Calculated properties

Task: estimate the DFT (PBEsol) result for RuRhAl2 (P4/mmm, #123) (remark: doubtful).
Answer: density of states within about 0.4 eV of the Fermi level 0.403 states/eV per atom

Task: estimate the TPSS result for SrCa3Pb12 (Im-3m, #229) (remark: doubtful).
Answer: density of states within about 0.4 eV of the Fermi level 0.507 states/eV per atom

Task: estimate the r2SCAN meta-GGA result for a V_Ir× center in A15 Ti3Ir (simulation box of 32 atoms).
Answer: density of states within about 0.4 eV of the Fermi level 1.236 states/eV per atom

Q: What does r2SCAN meta-GGA give for Mo6IrPt (Pm-3)?
A: The density of states within about 0.4 eV of the Fermi level is 1.029 states/eV per atom.

Task: estimate the DFT (PBE) result for an Ag_Pd center (next to 4 Pd and 8 Ti) in Ti2Pd3 (Cmcm, #63) (doped with 16.7% silver).
Answer: density of states within about 0.4 eV of the Fermi level 0.900 states/eV per atom

Task: estimate the DFT (PBE) result for a neutral Ag vacancy in Ag2VAlO4 (P-3m1) (32-atom cell).
Answer: density of states within about 0.4 eV of the Fermi level 0.250 states/eV per atom, spin polarisation near the Fermi level 89.94 %, net spin moment of the cell 6.996 μB and largest spin moment on one atom 1.565 μB

Task: estimate the DFT (PBE) result for NiCu2Zn (P4/mmm, #123).
Answer: density of states within about 0.4 eV of the Fermi level 0.326 states/eV per atom

Task: estimate the DFT (PBEsol) result for Ta6C2N (P312, #149).
Answer: density of states within about 0.4 eV of the Fermi level 0.331 states/eV per atom

Task: estimate the PBE+U result for TiIrO4 (P2_1/c, #14).
Answer: density of states within about 0.4 eV of the Fermi level 0.443 states/eV per atom

Task: estimate the rSCAN result for Ru3Pt (Pmm2, #25).
Answer: density of states within about 0.4 eV of the Fermi level 1.058 states/eV per atom

Task: estimate the r²SCAN+SOC result for CsAgF3 (I4/mcm, #140).
Answer: density of states within about 0.4 eV of the Fermi level 0.254 states/eV per atom

Task: estimate the DFT (PBEsol) result for a N_O center in Y2CO (R-3m, #166) (site fraction 1/7).
Answer: density of states within about 0.4 eV of the Fermi level 0.245 states/eV per atom

Task: estimate the DFT-LDA result for a Pt_V× center in VPt2Si3 (Pmc2_1, #26) (simulation box of 24 atoms).
Answer: density of states within about 0.4 eV of the Fermi level 0.297 states/eV per atom

Task: estimate the vdW-DF-cx result for NiCuSb2 (P-3m1, #164).
Answer: density of states within about 0.4 eV of the Fermi level 0.397 states/eV per atom

Task: estimate the r²SCAN+D3(BJ) result for Ag11CuSn4 (Pmm2).
Answer: density of states within about 0.4 eV of the Fermi level 0.231 states/eV per atom

Q: What does DFT (PBEsol) give for Ru2Rh4CoPtAl8 (I4mm, #107)?
A: The density of states within about 0.4 eV of the Fermi level is 0.303 states/eV per atom, the spin polarisation near the Fermi level is -1.52 %, the largest spin moment on one atom is 0.456 μB and the energy of mixing from RuRh2CoAl4 and RuRh2PtAl4 in the P4mm structure is -1.616 meV/atom.

Q: What does DFT (PBE) give for Pt2SiGe (Pmc2_1, #26)?
A: The density of states within about 0.4 eV of the Fermi level is 0.251 states/eV per atom.

Q: What does r²SCAN+rVV10 give for an Al_Mo center in TaMoS2Se2 (P3m1, #156) (site fraction 1/4)?
A: The density of states within about 0.4 eV of the Fermi level is 0.545 states/eV per atom.

Task: estimate the r2SCAN meta-GGA result for In6GaSb (P-6m2).
Answer: density of states within about 0.4 eV of the Fermi level 0.478 states/eV per atom

Q: What does DFT (PBEsol) give for Nb3AlC2 (P63/mmc)?
A: The density of states within about 0.4 eV of the Fermi level is 0.283 states/eV per atom.

Q: What does DFT (PBE) give for a Sb_Sn center in a sheet of SnO (doped with 25% antimony)?
A: The density of states within about 0.4 eV of the Fermi level is 0.516 states/eV per atom.

Q: What does DFT (PBE) give for InGa2PSb2 (P3m1, #156)?
A: The density of states within about 0.4 eV of the Fermi level is 0.110 states/eV per atom.

Q: What does r²SCAN+rVV10 give for a Sb_Ti center (next to 3 S and 3 Se) in Ti4S2Se3Te3 (P3m1, #156) (doped with 25% antimony)?
A: The density of states within about 0.4 eV of the Fermi level is 0.501 states/eV per atom.

Task: estimate the DFT (PBEsol) result for Al2MnCu (P4/mmm, #123) (remark: doubtful: the average over energy may be far from the value at the Fermi level itself, and can even change the other way).
Answer: density of states within about 0.4 eV of the Fermi level 0.489 states/eV per atom and spin polarisation near the Fermi level -27.27 %